DFT results

WTaTe4 [R3m] | DFT (r2SCAN) | electronic density of states near the Fermi level (within about 0.2 eV): 0.473 states/eV per atom
Sr2CuO4 [I4/mmm], at 4 GPa | SCAN+rVV10 | electronic density of states near the Fermi level (within about 0.2 eV): 0.300 states/eV per atom
Ti$_{5}$Mo [Cmmm], in the V$_{5}$Mo lattice | r2SCAN+rVV10 | electronic density of states near the Fermi level (within about 0.2 eV): 1.301 states/eV per atom
Ba$_{3}$La [P$\bar{6}$m2] | DFT (r2SCAN) | electronic density of states near the Fermi level (within about 0.2 eV): 1.453 states/eV per atom | Fermi velocity averaged over the Fermi surface: 2.154 10⁵ m/s | free-carrier plasma energy averaged over all directions: 2.454 eV | in-plane Drude plasma frequency: 2.506 eV | c-axis Drude plasma frequency: 2.347 eV | ρ$_{0λ}$ averaged over transport directions: 26.94 10⁻¹⁶ Ω m²
α-titanium [P6$_{3}$/mmc] | DFT-LDA | electronic density of states near the Fermi level (within about 0.2 eV): 1.219 states/eV per atom | Fermi velocity averaged over the Fermi surface: 2.558 10⁵ m/s
Sc$_{3}$AgAl$_{3}$Ge$_{2}$ [P$\bar{6}$2m] | DFT (r2SCAN) | electronic density of states near the Fermi level (within about 0.2 eV): 0.517 states/eV per atom
MgCaScIn [F$\bar{4}$3m] | SG4 | electronic density of states near the Fermi level (within about 0.2 eV): 0.659 states/eV per atom | Fermi velocity averaged over the Fermi surface: 2.952 10⁵ m/s | Voigt–Reuss–Hill shear modulus: 30.91 GPa | isotropic Young's modulus in the Voigt–Reuss–Hill (VRH) scheme: 76.12 GPa | C$_{11}$: 67.18 GPa | C$_{12}$: 37.27 GPa
LaZn$_{2}$Ge$_{2}$ [P$\bar{3}$m1] | optB88-vdW | electronic density of states near the Fermi level (within about 0.2 eV): 0.501 states/eV per atom
ordered Ge$_{0.4}$Si$_{0.6}$ [P6$_{3}$/mmc] | DFT (PBEsol) | electronic density of states near the Fermi level (within about 0.2 eV): 0.351 states/eV per atom
Sr2Zn3Ge [Pmm2] | MS-B86bl | electronic density of states near the Fermi level (within about 0.2 eV): 0.530 states/eV per atom
L12 Ni3Pd [Pm-3m] | LAK | electronic density of states near the Fermi level (within about 0.2 eV): 1.176 states/eV per atom | Fermi velocity averaged over the Fermi surface: 2.825 10⁵ m/s | spin polarization P close to the Fermi level: -75.17 % | largest on-site spin moment: 0.989 Bohr magnetons
V$_{2}$Co$_{3}$Al [P4/mmm] | v2-sregTM | electronic density of states near the Fermi level (within about 0.2 eV): 0.570 states/eV per atom | spin polarization P close to the Fermi level: 83.77 % | largest on-site spin moment: 1.367 Bohr magnetons